DFT results

compound	space group	case	experimental value	method	remark	result
ordered Na2Mo0.5W0.5O4	F-43m, #216	-	-	PBEsol	-	average ε_∞ 2.903; isotropically averaged refractive index n(λ → ∞) 1.704; refractive index difference n_e − n_o 0.000
η2-AlCu	C2/m	(010) surface, 6.0 Å film	-	r2SCAN	-	WF 4.75 eV
ordered InP0.2As0.8(100) surface	I-4m2, #119	6.4 Å thick film	-	LDA	doubtful: it includes the strain energy of another functional's geometry	surface energy σ 0.70 J/m²
wurtzite GaSb	P63mc	(11-20) surface, 10.8 Å film	-	PBEsol	-	mean nearest-neighbor separation 2.626 Å; separation of the film's two opposite outermost atomic planes 9.057 Å; shortest interatomic distance 2.602 Å
ordered Cd0.5Zn0.5O	Pmn21, #31	neutral Va(Zn), periodic cell with 32 atoms	-	r2SCAN+rVV10	-	total spin moment m_s of the cell 1.919 μ_B; largest single-site spin moment (m_max) 0.252 μ_B
Mg2ZnO3	Immm	(001) surface, 18.1 Å film	-	SCAN	doubtful: it includes the strain energy of another functional's geometry	surface energy σ 2.34 J/m²
indium gallium zinc oxide (InGaZnO4)	R3m, #160	neutral Zn(In), 28-atom host supercell, chemical potentials taken from the elemental phases	-	PBE	-	energy of formation 2.38 eV
Ba2ZrTiO6	Fm-3m	-	-	PBEsol	-	ε(0) 106.9
ordered GaSe0.625Te0.375	-	2D sheet	-	PBEsol	-	average electron effective mass 0.18 mₑ
NiCoSi4	R-3m	Cu substituting for Ni, 1 in 4	-	PBE	-	density of states within about 0.4 eV of the Fermi energy 0.218 states/eV per atom
Ge2HfSi3N8	Pm	-	-	PET-OMAD-S (machine-learned potential)	-	speed of sound (shear waves, polycrystal) 3.607 km/s; Θ_D (elastic) 526.0 K
HfSiO4(010) surface	Cmmm, #65	6.5 Å thick film	bulk HfSiO4 (amorphous): band gap 6.0 eV	r2SCAN+D3(BJ)-ATM	-	calculated electronic band gap 2.65 eV
ordered AgPTe0.5S2.5	Cm, #8	-	-	PBE	-	volumetric mass density 3.600 g/cm3; mean nearest-neighbor separation 2.199 Å; length of lattice vector a 11.08 Å; b 7.534 Å; lattice constant c 7.824 Å; lattice parameter β (conventional cell) 127.0 deg
HfSnO4	P21/m	-	-	r2SCAN	-	volume per atom 11.6 Å^3/atom
palladium iridium nickel silicide (Pd2IrNiSi8)	P2/m, #10	-	-	r2SCAN	-	density of states within about 0.4 eV of the Fermi energy 0.214 states/eV per atom
FeSnAs	Pmn21	(100) surface, 7.5 Å film	-	PET-OMat-S (machine-learned potential)	-	surface energy σ 0.97 J/m²
ordered Sn0.5Si0.5O2	P-421m, #113	-	-	PET-OMAD-S (machine-learned potential)	-	volume per atom 9.9 Å^3/atom
P	Cmce, #64	neutral Va(P), periodic cell with 24 atoms	-	PBE+D3(BJ)	-	average outward displacement of the defect's nearest neighbors -0.264 Å; greatest distance moved by any host atom 0.817 Å
RuCoGa2	P4/mmm	-	-	r2SCAN	-	calculated electronic band gap 0.00 eV
ordered Ge0.5Si2.5N4	Pm, #6	C(N) (site 3 of 8), 1/16 substitution	-	PBEsol	-	length of lattice vector a 7.709 Å; b 2.959 Å; lattice constant c 7.701 Å; mean distance between the dopant and its 3 nearest neighbours 1.824 Å; lattice volume change on a per-atom basis 1.254 %
ordered Ge0.75Si0.25O2	P2/m, #10	In(Si), 1/4 substitution	-	PET-OMat-S (machine-learned potential)	-	substitutional energy 5.01 eV
D024 HfPt3	P63/mmc, #194	Y(Hf) (site 1 of 2), 1/8 substitution	-	r2SCAN	-	substitutional energy 0.24 eV
intermetallic CoCu(11-20) surface	P-6m2, #187	12.3 Å thick film	-	RPBE	-	density of states within about 0.2 eV of the Fermi energy 0.998 states/eV per atom; spin polarisation near the Fermi level -64.96 %; largest single-site spin moment (m_max) 1.825 μ_B
TiSn2S3Se3	R3, #146	2D sheet, N = 3 layers	-	r2SCAN+rVV10	doubtful	EA 6.20 eV
ordered Ga0.5Al0.5N	P3m1, #156	at a (0001) biaxial strain of +1.6%	-	HSEsol	-	calculated largest energy gap near the Fermi level 3.978 eV; calculated HOMO-LUMO energy gap ΔE_HL 3.978 eV
hafnium cobalt nickel silicide (Hf2CoNi3Si4)	Cm, #8	(010) surface, 7.4 Å thick film	-	PET-OMat-S (machine-learned potential)	doubtful: the cells may differ in a second way, such as a distortion that only some of them made, so their differences needn't come from the stated change	surface energy σ 2.12 J/m²
aluminum tantalum oxide (AlTaO4)	Pbcn, #60	(010) surface, 5.6 Å thick film	-	AM05	-	VBM depth below vacuum 7.39 eV
WMoN2	Imm2	(100) surface, 4.3 Å film	-	PBE	-	WF 4.24 eV
lanthanum scandium aluminum oxide (LaScAl2O6)	Imm2, #44	-	-	PBEsol	-	length of lattice vector a 5.298 Å; b 7.403 Å; lattice constant c 5.218 Å; volumetric mass density 5.417 g/cm3; mean nearest-neighbor separation 1.959 Å; shortest interatomic distance 1.874 Å
NiCuAl3	P3m1	-	-	PBEsol	-	lowest ω_opt(Γ) (< 0 if imaginary) 165.8 cm-1
ScGaIn2O6	R3	-	-	HSE06	-	calculated electronic band gap 4.28 eV
ZrGeSi	C2/c	(001) surface, 4.5 Å film	-	PET-OMat-S (machine-learned potential)	-	surface energy σ 1.33 J/m²